Relaxed structures from a DFT study of F on O's site next to Zr on Si's site in SiO2 (P3221)

They can include metastable forms and reference structures, such as a clean host or a free molecule. Learned potentials proposed many of the starting structures, and made any amorphous part.

A periodic cell (FO95Si47Zr, charge +1), relaxed in HSE06:
144
Lattice="-12.4556 4.3147 0 -2.4911 -12.9442 0 7.4733 4.3147 10.9336" pbc="T T T"
Si -6.127 -10.712 0.016
Si -13.659 -6.436 0.003
Si -8.644 -6.351 0.051
Si -8.593 2.339 0.054
O -9.665 -1.692 0.62
O -4.687 -10.432 0.675
O -12.217 -6.135 0.652
O -2.257 -6.091 0.705
O -4.777 -1.736 0.712
O -7.138 2.29 0.683
O -12.241 2.437 0.657
O -7.232 -6.085 0.773
O -4.742 -6.839 1.119
O -7.243 -2.557 1.081
O -2.295 -2.48 1.15
O -12.171 -2.361 1.067
O -9.733 1.821 1.051
O -2.233 -11.21 1.156
O -9.732 -6.797 1.156
O -4.645 1.767 1.191
Si -3.66 -10.888 1.83
Si -11.181 -6.548 1.814
Si -1.148 -6.544 1.781
Si -8.658 -2.223 1.777
Si -3.721 -2.216 1.845
Si -11.164 2.049 1.791
Si -6.146 -6.577 1.861
Si -6.08 1.99 1.874
O -1.51 -7.998 2.375
O -9.233 -3.563 2.451
O -4.223 -3.576 2.539
O -11.593 0.672 2.505
O -11.674 -7.888 2.562
O -6.634 -7.947 2.558
O -6.532 0.655 2.64
O -1.709 0.743 2.585
O -3.489 -9.691 2.897
O -11.105 -5.353 2.892
O -8.485 -1.08 2.894
O 1.42 -1.087 2.882
O -6.066 3.239 2.89
O -5.993 -5.448 3.001
O -1.031 -5.435 2.95
O -3.584 -1.065 2.961
Si -2.475 -8.607 3.513
Si -7.623 -8.62 3.637
Si -10.151 -4.259 3.581
Si -0.091 -4.312 3.629
Si -10.123 4.319 3.646
Si -5.087 -4.311 3.688
Si -7.558 -0.026 3.685
Si -2.638 0.017 3.683
O -3.322 -7.383 4.114
O -8.562 -7.504 4.321
O -11.068 -3.158 4.313
O -1.031 -3.184 4.286
O -8.512 1.098 4.334
O -6.048 -3.254 4.428
O -3.587 1.086 4.425
O 1.366 1.063 4.398
O -1.587 -9.292 4.673
O -9.212 -4.972 4.679
O -9.184 3.6 4.742
O -4.088 -4.968 4.778
O 0.837 -4.962 4.78
O -6.703 -0.749 4.837
O -1.698 -0.691 4.786
O -4.268 3.594 4.783
Si -3.482 -6.347 5.329
Si -8.717 -6.318 5.394
Si 1.358 -6.331 5.449
Si -1.195 -2.074 5.443
Si 1.304 2.296 5.437
Si -6.177 -2.097 5.544
Si -8.691 2.243 5.455
Si -3.793 2.248 5.512
F -7.305 -5.995 6.016
O -2.081 -6.069 6.083
O -9.636 -1.806 6.086
O 2.728 2.496 6.149
O -4.744 -1.806 6.215
O 0.212 -1.808 6.177
O -7.287 2.515 6.202
O -2.384 2.583 6.242
O -4.459 -7.054 6.405
O -2.259 -2.596 6.535
O 0.368 -6.781 6.648
O 2.694 -2.55 6.558
O 0.195 2.017 6.591
O -7.219 6.185 6.577
O -7.208 -2.557 6.695
O -4.828 1.782 6.655
Si -1.08 -6.495 7.269
Si -8.681 -2.303 7.293
Si 1.292 -2.255 7.286
Si -3.633 -2.244 7.293
Si -6.284 1.942 7.326
Si 3.795 2.054 7.274
Si -1.231 2.199 7.281
O 3.233 -7.991 7.932
O -6.775 0.526 7.908
O -4.519 4.784 7.852
O -1.587 -7.856 8.008
O 0.839 -3.599 8.046
O 3.357 0.664 7.961
O -4.109 -3.558 8.097
O -1.558 0.902 8.15
Zr -2.74 5.487 8.077
O -3.395 -1.013 8.309
O -1.204 3.562 8.272
O -1.055 -5.359 8.406
O 1.433 -1.067 8.367
O 3.852 3.19 8.416
O 3.8 -5.5 8.459
O -6.234 2.952 8.599
O -5.614 -5.674 8.692
Si 2.347 -8.672 9.093
Si -7.665 -0.093 9.109
Si 2.407 -0.006 9.081
Si -2.532 0.054 9.135
Si -5.317 4.162 9.11
Si -0.042 4.407 9.09
Si -4.943 -4.312 9.243
Si -0.096 -4.295 9.155
O -1.098 5.553 9.694
O 3.934 -3.256 9.837
O -3.53 1.105 9.835
O 1.494 1.134 9.775
O 1.445 -7.573 9.85
O -6.043 -3.33 9.874
O -1.026 -3.206 9.884
O -6.168 5.27 9.893
O -4.076 3.668 10.073
O -6.695 -0.793 10.19
O -1.629 -0.676 10.247
O 3.307 -0.724 10.204
O 5.809 3.54 10.154
O 0.724 3.593 10.206
O 0.811 -5.05 10.251
O -3.911 -4.832 10.4
Si 3.798 -2.077 10.929
Si 1.305 2.24 10.922
Si 6.237 2.199 10.929
Si -3.625 2.324 10.881

A periodic cell (FO95Si47Zr, charge -1), relaxed in HSE06:
144
Lattice="-12.4556 4.3147 0 -2.4911 -12.9442 0 7.4733 4.3147 10.9336" pbc="T T T"
Si -11.176 -2.003 0.096
Si -6.156 -2.041 0.091
O -7.18 2.555 0.644
O -12.18 2.656 0.565
O -4.748 -10.434 0.672
O -2.254 -6.261 0.699
O -12.252 -6.089 0.686
O -7.308 -6.093 0.75
O -9.745 -1.74 0.786
O -4.745 -1.748 0.813
O -9.786 -6.937 1.031
O -2.275 -11.136 1.114
O -4.801 -6.858 1.065
O -2.215 -2.424 1.117
O -4.73 1.781 1.067
O -9.679 1.919 1.077
O -12.221 -2.558 1.182
O -7.25 -2.48 1.192
Si -11.159 2.085 1.692
Si -3.709 -10.917 1.808
Si -11.18 -6.616 1.776
Si -6.191 -6.557 1.816
Si -6.148 2.055 1.778
Si -1.227 -6.718 1.867
Si -8.679 -2.219 1.895
Si -3.627 -2.239 1.871
O -11.679 0.668 2.192
O -1.696 -8.165 2.436
O -11.72 -7.962 2.471
O -4.077 -3.642 2.525
O -1.706 0.648 2.485
O -6.683 0.703 2.466
O -6.664 -7.908 2.552
O -9.166 -3.583 2.588
O -10.942 -5.497 2.898
O -5.989 -5.394 2.912
O 1.374 -1.135 2.888
O -5.991 3.184 2.916
O -3.628 -9.81 2.978
O -8.548 -1.053 3.002
O -3.499 -1.145 3.05
O -1.19 -5.67 3.054
Si -2.625 -8.724 3.628
Si -7.588 -8.642 3.648
Si -5.02 -4.331 3.64
Si -10.138 4.267 3.6
Si -10.072 -4.378 3.667
Si -7.549 0.03 3.654
Si -2.598 0.03 3.683
Zr 0.041 -4.323 3.888
O -3.51 -7.568 4.316
O 1.376 1.036 4.336
O -3.567 1.157 4.312
O -8.576 -7.597 4.362
O -11.081 -3.429 4.443
O -5.935 -3.226 4.365
O -8.378 1.134 4.456
O -9.068 -5.072 4.727
O -1.255 -3.094 4.675
O -6.546 -0.698 4.678
O -9.161 3.611 4.7
O -1.721 -9.404 4.775
O -4.116 -5.06 4.753
F 1.495 -3.423 4.85
O -4.151 3.65 4.778
O -1.659 -0.508 4.873
Si -3.629 -6.426 5.449
Si 1.194 -6.387 5.372
Si -6.126 -2.044 5.444
Si -8.662 -6.43 5.472
Si 1.262 2.176 5.469
Si -8.64 2.32 5.509
Si -3.683 2.274 5.47
Si -1.209 -1.847 5.667
O -9.761 -1.833 6.054
O -7.229 -6.217 6.174
O -2.217 -6.176 6.178
O -4.737 -1.723 6.193
O 2.694 2.428 6.154
O -2.264 2.518 6.192
O -7.209 2.66 6.193
O 0.24 -1.565 6.321
O -7.244 -2.488 6.514
O -4.716 -6.887 6.557
O 0.207 1.729 6.607
O -4.756 1.807 6.578
O -7.256 6.097 6.59
O 0.287 -6.925 6.663
O 2.82 -2.318 6.736
O -2.229 -2.184 6.873
Si -8.702 -2.244 7.175
Si -6.129 -6.613 7.282
Si -1.141 -6.618 7.307
Si 1.332 -2.174 7.34
Si -1.211 2.025 7.313
Si 3.77 2.044 7.286
Si -6.172 2.107 7.293
Si -3.738 -2.113 7.392
O -9.139 -3.609 7.925
O 0.831 -3.592 7.937
O -1.661 -7.958 8.037
O -4.189 -3.534 7.991
O -6.696 0.738 7.962
O -1.75 0.681 8.018
O 3.294 0.709 8.051
O -4.096 5 8.065
O -5.995 -5.405 8.341
O 3.891 -5.396 8.296
O -1.035 -5.41 8.383
O -5.991 3.221 8.444
O -1.034 3.174 8.433
O 3.894 3.247 8.35
O -3.762 -0.985 8.548
O 1.438 -1.115 8.566
Si 2.357 -8.593 9.03
Si -7.633 -0.007 9.046
Si -5.089 -4.301 9.081
Si -0.09 -4.295 9.061
Si -0.104 4.286 9.138
Si -2.685 0.043 9.173
Si 2.407 0 9.198
Si -5.083 4.338 9.161
O 1.428 -7.484 9.739
O -6.052 -3.262 9.843
O -1.016 -3.184 9.77
O 3.874 -3.248 9.783
O -1.046 5.395 9.826
O -6.051 5.458 9.797
O 1.489 1.091 9.946
O -3.534 1.202 9.876
O -4.082 -4.993 10.128
O -6.703 -0.738 10.148
O 0.834 -4.978 10.199
O -1.739 -0.7 10.248
O 5.761 3.661 10.163
O 3.398 -0.692 10.265
O 0.827 3.608 10.268
O -4.201 3.672 10.329
Si 1.307 -6.357 10.882
Si -6.199 -2.062 10.913
Si -1.22 -2.073 10.914
Si 3.794 -2.109 10.923
Si 6.295 2.329 10.889
Si -1.136 6.609 10.884

A periodic cell (FO95Si47Zr, charge +1), relaxed in DD-r2SCAN (41.7% exact exchange):
144
Lattice="-12.2604 4.2471 0 -2.4521 -12.7414 0 7.3562 4.2471 10.7833" pbc="T T T"
Si -6.027 -10.511 0.022
Si -1.213 -2.062 0.005
Si -6.058 -2.034 -0.001
Si -8.509 -6.226 0.051
Si -8.443 2.323 0.05
O -4.575 -10.26 0.633
O -11.989 -6.037 0.609
O -9.476 -1.65 0.561
O -6.983 2.3 0.642
O -12.007 2.4 0.606
O -7.084 -5.984 0.724
O -2.2 -5.979 0.659
O -4.651 -1.745 0.681
O -11.956 -2.264 1.047
O -4.638 -6.739 1.138
O -7.099 -2.517 1.107
O -9.535 1.799 1.079
O -2.159 -11.038 1.17
O -9.542 -6.696 1.18
O -2.204 -2.447 1.195
O -4.536 1.755 1.217
Si -1.126 -6.438 1.747
Si -8.53 -2.205 1.745
Si -3.593 -10.732 1.805
Si -11.001 -6.469 1.79
Si -6.052 -6.496 1.836
Si -3.645 -2.219 1.841
Si -10.979 2.003 1.765
Si -5.984 1.949 1.852
O -1.503 -7.886 2.312
O -9.138 -3.539 2.37
O -11.436 0.629 2.436
O -6.573 -7.861 2.488
O -11.516 -7.811 2.487
O -4.161 -3.576 2.499
O -6.473 0.602 2.545
O -1.709 0.699 2.515
O -3.45 -9.562 2.887
O -1.045 -5.371 2.938
O -10.964 -5.311 2.895
O -8.405 -1.099 2.889
O 1.36 -1.102 2.88
O -6.008 3.145 2.91
O -5.936 -5.401 2.996
O -3.558 -1.087 2.965
Si -2.461 -8.452 3.463
Si -10.028 -4.19 3.534
Si -7.541 -8.481 3.599
Si -0.12 -4.234 3.579
Si -7.48 -0.022 3.625
Si -2.629 0.022 3.634
Si -9.998 4.256 3.597
Si -5.044 -4.253 3.653
O -3.305 -7.225 4.029
O -8.454 -7.341 4.245
O -10.93 -3.067 4.221
O -1.05 -3.09 4.191
O -8.408 1.127 4.233
O -5.995 -3.164 4.328
O -3.566 1.115 4.328
O 1.318 1.1 4.296
O -1.584 -9.085 4.644
O -9.087 -4.843 4.65
O 0.796 -4.838 4.747
O -9.075 3.588 4.721
O -4.081 -4.87 4.779
O -6.628 -0.691 4.795
O -1.698 -0.631 4.762
O -4.226 3.586 4.761
Si -8.567 -6.183 5.335
Si -3.44 -6.24 5.275
Si 1.334 -6.205 5.374
Si -1.17 -2.013 5.368
Si -8.549 2.233 5.382
Si -3.732 2.239 5.442
Si 1.293 2.297 5.359
Si -6.084 -2.038 5.462
F -7.147 -5.871 5.906
O -2.026 -5.969 5.98
O -9.459 -1.775 5.974
O 0.254 -1.775 6.044
O 2.728 2.471 6.026
O -4.638 -1.773 6.085
O -7.133 2.479 6.087
O -2.316 2.556 6.135
O -4.35 -6.982 6.366
O -2.183 -2.545 6.485
O 2.695 -2.518 6.507
O 0.232 1.989 6.533
O -7.066 6.109 6.533
O 0.388 -6.667 6.586
O -7.07 -2.511 6.629
O -4.718 1.746 6.602
Si -1.065 -6.416 7.174
Si -8.547 -2.285 7.192
Si -3.582 -2.24 7.189
Si 1.276 -2.246 7.181
Si -6.182 1.887 7.227
Si 3.74 2.012 7.177
Si -1.201 2.138 7.185
O -4.535 4.694 7.675
O 3.152 -7.9 7.796
O -6.7 0.482 7.771
O 3.271 0.624 7.816
O -1.58 -7.783 7.864
O -4.092 -3.566 7.919
O 0.785 -3.588 7.889
O -1.563 0.821 7.983
Zr -2.749 5.335 7.988
O -1.203 3.452 8.213
O -1.075 -5.322 8.337
O -3.397 -1.055 8.252
O 1.377 -1.093 8.285
O 3.753 3.112 8.339
O 3.706 -5.447 8.371
O -6.167 2.865 8.514
O -5.594 -5.63 8.602
Si 2.272 -8.529 8.975
Si -0.133 -4.226 9.029
Si -7.582 -0.092 8.985
Si -2.535 0.047 9.006
Si 2.33 -0.004 8.952
Si -5.29 4.111 8.957
Si -0.046 4.327 8.98
Si -4.917 -4.265 9.091
O -3.505 1.146 9.642
O 1.425 1.146 9.607
O -1.083 5.475 9.56
O 1.384 -7.407 9.687
O -5.979 -3.246 9.697
O 3.833 -3.169 9.665
O -1.048 -3.108 9.705
O -6.119 5.215 9.737
O -3.997 3.686 9.886
O -6.62 -0.743 10.084
O 3.22 -0.67 10.097
O 5.679 3.524 10.061
O 0.724 3.575 10.117
O 0.772 -4.917 10.152
O -3.886 -4.738 10.25
O -1.648 -0.618 10.153
Si -3.557 2.343 10.696
Si -6.081 -2.071 10.782
Si 3.732 -2.022 10.777

A periodic cell (FO95Si47Zr, charge -1), relaxed in DD-r2SCAN (41.7% exact exchange):
144
Lattice="-12.2604 4.2471 0 -2.4521 -12.7414 0 7.3562 4.2471 10.7833" pbc="T T T"
Si -10.98 -1.951 0.096
Si -6.038 -1.991 0.081
O -11.931 2.59 0.522
O -4.608 -10.268 0.62
O -2.151 -6.168 0.634
O -12.003 -5.992 0.638
O -7.008 2.514 0.598
O -7.129 -5.997 0.698
O -9.528 -1.714 0.721
O -4.613 -1.723 0.754
O -2.18 -10.97 1.136
O -9.572 -6.831 1.059
O -4.657 -6.753 1.098
O -2.122 -2.394 1.143
O -4.593 1.767 1.09
O -9.465 1.886 1.111
O -11.967 -2.493 1.226
O -7.077 -2.459 1.205
Si -10.955 2.024 1.673
Si -3.624 -10.763 1.782
Si -1.188 -6.617 1.841
Si -10.984 -6.538 1.751
Si -6.066 -6.479 1.793
Si -3.548 -2.221 1.845
Si -6.026 2.003 1.753
Si -8.518 -2.211 1.856
O -11.472 0.611 2.144
O -1.671 -8.056 2.383
O -11.556 -7.88 2.395
O -6.574 0.647 2.392
O -1.689 0.61 2.426
O -6.571 -7.832 2.474
O -9.041 -3.569 2.503
O -4.029 -3.615 2.463
O -10.79 -5.458 2.903
O -5.911 -5.351 2.915
O 1.323 -1.148 2.871
O -5.922 3.098 2.914
O -3.576 -9.681 2.96
O -1.224 -5.587 3.027
O -8.419 -1.078 2.981
O -3.463 -1.148 3.031
Si -10.01 4.206 3.546
Si -2.597 -8.576 3.578
Si -7.492 -8.503 3.595
Si -9.935 -4.31 3.612
Si -4.961 -4.26 3.595
Si -7.446 0.033 3.593
Si -2.584 0.043 3.63
Zr 0.019 -4.25 3.841
O -3.48 -7.408 4.219
O 1.325 1.069 4.234
O -3.542 1.189 4.207
O -8.458 -7.422 4.254
O -10.937 -3.336 4.335
O -5.869 -3.133 4.266
O -8.272 1.167 4.323
O -1.254 -2.98 4.579
O -1.709 -9.207 4.749
O -8.943 -4.937 4.704
O -4.067 -4.935 4.733
O -6.469 -0.637 4.661
O -9.05 3.603 4.672
F 1.46 -3.319 4.793
O -1.67 -0.437 4.85
O -4.114 3.64 4.754
Si 1.186 -6.277 5.312
Si -8.506 -6.3 5.394
Si -3.553 -6.303 5.373
Si -6.017 -1.987 5.372
Si 1.253 2.167 5.395
Si -8.5 2.303 5.419
Si -3.618 2.264 5.393
Si -1.182 -1.773 5.598
O -9.567 -1.813 5.94
O -7.061 -6.111 6.048
O 2.697 2.389 6.036
O -2.127 -6.081 6.056
O -4.612 -1.695 6.074
O -2.19 2.484 6.073
O -7.06 2.612 6.067
O 0.267 -1.498 6.22
O -4.589 -6.785 6.504
O -7.085 -2.45 6.467
O -4.643 1.772 6.519
O -7.091 5.999 6.53
O 0.331 -6.835 6.609
O 0.242 1.705 6.551
O 2.81 -2.297 6.657
O -2.153 -2.156 6.815
Si -8.553 -2.238 7.082
Si -6.015 -6.537 7.179
Si -1.107 -6.546 7.209
Si 1.322 -2.158 7.228
Si -6.071 2.046 7.187
Si -1.187 1.975 7.213
Si 3.73 1.982 7.184
Si -3.664 -2.109 7.289
O -9.012 -3.606 7.783
O 0.785 -3.571 7.771
O -4.138 -3.528 7.838
O -6.617 0.677 7.806
O -1.656 -7.885 7.888
O -1.755 0.639 7.881
O 3.233 0.641 7.894
O -4.063 4.87 7.903
O 3.799 -5.359 8.226
O -5.916 -5.372 8.273
O -1.034 -5.373 8.305
O 3.817 3.143 8.28
O -5.933 3.124 8.36
O -1.051 3.09 8.356
O 1.413 -1.152 8.486
O -3.723 -1.018 8.462
Si 2.304 -8.47 8.912
Si -0.105 -4.231 8.928
Si -7.54 -0.011 8.921
Si -5.029 -4.237 8.957
Si -0.131 4.218 9.015
Si -5.031 4.259 9.026
Si -2.671 0.036 9.051
Si 2.355 -0.007 9.066
O 1.391 -7.341 9.578
O 3.791 -3.155 9.61
O -1.018 -3.109 9.605
O -5.978 5.397 9.628
O -5.979 -3.168 9.663
O -3.517 1.2 9.722
O -1.049 5.357 9.652
O 1.449 1.115 9.753
O -4.036 -4.865 10.038
O -6.616 -0.683 10.048
O 0.826 -4.862 10.074
O -1.723 -0.658 10.139
O 5.665 3.635 10.065
O 3.333 -0.638 10.166
O -4.146 3.644 10.203
O 0.791 3.591 10.165
Si 1.317 -6.235 10.728
Si 6.219 2.302 10.742
Si -1.095 6.532 10.739
Si 3.761 -2.054 10.771
Si -6.08 -2.007 10.761
Si -1.175 -2.024 10.764
